DFT results

orthorhombic Ge1 Pd1 S1 (Pca21, #29) by r²SCAN -> static dielectric constant 29.2